First-principles data

one-shot HSE06 on r²SCAN+rVV10 orbitals and geometries gives a polar o-phase (Pca21) Hf0.5Zr0.5O2 (111) film with 6 layers of metal ions and vacuum on both sides (polar axis c, Hf and Zr in alternate planes, with 1 × (OH⁻ added on the positive face and H⁺ added on the negative face), doped with 1 Ti for Hf per 45 Å² cell, dopants in the outermost cation layer at the polarization's negative face) (remark: the same calculation in r2SCAN+rVV10 missed its lab check) a segregation energy from the film's middle (negative if favorable) of -0.282 eV per Ti. one-shot HSE06 on r²SCAN+rVV10 orbitals and geometries predicts that a free-standing (101) film of 6 cation layers cut from tetragonal (P42/nmc) ZrO2 (indexed on a 3.6 × 3.6 × 5.2 Å cell, with 2 H2O taken up on each face, doped with 1 Ti for Zr per 45 Å² cell, dopants in the outermost cation layer) (remark: the same calculation in r2SCAN+rVV10 missed its lab check) has a segregation energy from the film's middle (negative if favorable) of -0.507 eV per Ti.